Computed values

Crystal  Space group  Method  Result
IrCrBiO6  P42nm  r2SCAN+U  bulk elastic modulus 186 GPa
Sn3Mo4Ti2C3  C2/c  r²SCAN  DOS(E_F) (with SOC) 0.60 per eV per atom
C2H3K2O5P  P21/c  r2SCAN+rVV10  electron effective mass along b 12 m₀; effective electron mass at 11° to the ab-plane normal 12 m₀; electron effective mass along a direction 11° from [100] 29 m₀
Ti2PtTe6  P-31m  r2SCAN+rVV10  ρλ along the worst axis 684 ×10⁻¹⁶ Ω m²
RhZr8  I4/mmm  r²SCAN  average Bader volume of Zr 21.1 Å^3; average Bader volume of Rh 25.4 Å^3
IrAgF6  C2/m  r²SCAN  AFM ordering temperature (T_N) 20 K; magnetic ordering temperature in the mean-field approximation 25 K; Curie–Weiss temperature -4.0 K; energy width of the spin-wave spectrum 8.4 meV; largest spin-wave velocity 2.8 km s⁻¹; minimum spin-wave velocity 1.9 km s⁻¹
LaY2As3  P-3m1  r2SCAN+rVV10  absorptive part of the interband relative permittivity at 3 eV 9.2; absorptive part of the interband relative permittivity at 5 eV 9.6
Ti4P3  I-43d  r²SCAN  unscreened plasma energy of the conduction electrons 3.02 eV; lowest plasmon energy 20.38 eV; −Re(ε)/Im(ε) at a wavelength of 633 nm 0.28; solar energy absorption of an opaque layer 43 %; daylight transmission at 10 nm thickness 33 %; mean imaginary part of the interband dielectric function from 800 to 2500 nm 42